Simulation summary

Bi2Se3 (P21/m), -1.5% biaxial strain in the (100) plane by BLYP -> computed electronic band gap 1.1 eV [measured: unstrained Bi2Se3 (tetradymite, R-3m): band gap = 0.27 eV (298 K)]
Sn2AgPd2 (No. 156) by PBEsol -> C33 191.5 GPa, C44 27.77 GPa, direction-averaged Drude plasma frequency 5.067 eV, ωp (basal plane) 5.583 eV, ħω_p,c 3.830 eV, ⟨ρλ⟩ (orientational average) 15.45 10⁻¹⁶ Ω m²
AgBaSO (No. 47) by LDA (VWN) -> electronic DOS in a window of about ±0.4 eV centered on the Fermi energy 0.487 states/eV per atom
TaAsO5 (No. 129) by HSE06 -> cell volume per atom 13 Å³ per atom
NiIrSi4 (No. 123) by HISS -> electronic DOS in a window of about ±0.2 eV centered on the Fermi energy 0.140 states/eV per atom
Nb4TiTaSi4 (No. 83), -0.5% (001) biaxial strain by HSE03 -> electronic DOS in a window of about ±0.2 eV centered on the Fermi energy 0.431 states/eV per atom, total energy per atom referenced to zero strain 0.949 meV atom⁻¹, mean in-plane normal stress in the tension-positive convention -2.140 GPa
AgAcOSe (No. 129), +0.5% (110) biaxial strain by r2SCAN+D3(BJ) -> cell volume per atom 21 Å³ per atom
CdBeSe2 (No. 122) by HLE17 -> reciprocal of the direction-averaged inverse hole effective mass 0.538 mₑ
bismuth selenide bromide (BiSeBr) (No. 186) by PET-MAD-S 1.6+D3(BJ) (machine-learned potential) -> frequency of the lowest Γ-point optical mode (negative values denote imaginary frequencies) 19.80 1/cm
SnSi2Ge3 (No. 8), +2% (001) biaxial strain by LC-ωPBE -> computed electronic band gap 4.7 eV
silicon(IV) sulfide (SiS2) (No. 33), +1.5% (001) biaxial strain by r2SCAN -> total energy per atom referenced to zero strain 2.187 meV atom⁻¹, mean in-plane normal stress in the tension-positive convention 1.014 GPa
CaGe2O5 (No. 2) by HSE06 -> computed electronic band gap 4.6 eV
Cd3BaSe4 (No. 194), using the BaCa3Se4 cell parameters by PBEsol -> computed electronic band gap 0.4 eV
AlW2ZrC2 (No. 194), using the ZrTa2AlC2 cell parameters by r2SCAN -> computed electronic band gap 0.0 eV
P3Cl (No. 36) by SevenNet-l3i5+D3(BJ) (machine-learned potential) (remark: doubtful: it relaxed to a cell whose proportions differ from the given one's by over 8%) -> cell volume per atom 19 Å³ per atom
ordered LuCl1.5I1.5 (No. 174) by SG4 (remark: doubtful) -> CBM effective mass 0.70 mₑ
SnSi2 (No. 12) by HSE06 -> computed smallest direct gap 1.151 eV
Au2In2PbSb (R3m) by PBEsol -> cell volume per atom 25 Å³ per atom
BaMgB2O5 (C2) by HSE12s -> CBM effective mass 0.53 mₑ
GaMg3La4 (No. 166) by HSEsol+SOC -> cell volume per atom 29 Å³ per atom
NiCoTa (No. 74) by PBEsol+SOC -> electronic DOS in a window of about ±0.4 eV centered on the Fermi energy 1.241 states/eV per atom
Ni9PtMn2 (No. 164) by PBEsol -> total magnetic moment per atom 1.0 μ_B/atom
Mo10ScLa (No. 139) by r2SCAN -> electronic DOS in a window of about ±0.4 eV centered on the Fermi energy 0.715 states/eV per atom, frequency of the highest optical mode at Γ in the computed cell 260.3 1/cm, ΔH_mix relative to ScMo5 (P4/mmm) and LaMo5 (P4/mmm) 12.13 meV atom⁻¹
AlGaAsSb (No. 160), -1% (0001) biaxial strain by HSE06 -> computed electronic band gap 0.2 eV
HfRhP (F-43m) by PBEsol -> C44 76.23 GPa, Hill-averaged Poisson ratio 0.351, aggregate compressional wave velocity VP 5.062 km/s, S-wave velocity of the polycrystalline material 2.423 km/s, Debye temperature ΘD from the average sound velocity 314.9 K
GaAl3Sr2S4Se4 (No. 6) by HSE06 -> computed electronic band gap 4.1 eV
BiNbO4 (P2/c) by SevenNet-0+D3(BJ) (machine-learned potential) -> frequency of the lowest Γ-point optical mode (negative values denote imaginary frequencies) 60.19 1/cm
manganese aluminum (MnAl) (No. 123), at 15 GPa by BEEF-vdW -> computed electronic band gap 0.0 eV
InRh2Fe (No. 123) by r2SCAN+rVV10 -> formation energy per atom -0.4 eV atom⁻¹
W3MoS3Se5 (P3m1), -1% biaxial strain in the (0001) plane by HSE06+D3(BJ) -> computed electronic band gap 1.2 eV
ordered In0.5Ga0.5 (No. 123) by WC (remark: doubtful) -> mean carrier speed at the Fermi energy 14.58 10⁵ m/s
CdNaCsS2 (No. 119) by r2SCAN+D3(BJ) -> CBM effective mass 0.28 mₑ